Computed values

At the r2SCAN+rVV10 on rev-vdW-DF2 geometries level, an ordered monolayer of the thiol C10H5F17S (R-SH → RS* + H*, R = 1H,1H,2H,2H-perfluorodecyl, H* on a surface anion) on bare tetragonal SrTiO3(001), SrO-ended (remark: not checked against measurements; a small difference, which magnifies errors) shows a differential reaction energy per molecule from 1.65 to 2.20 molecules/nm² (negative = favorable) of -2.0 eV and a differential reaction energy per molecule from 2.20 to 3.30 molecules/nm² (negative = favorable) of -1.5 eV.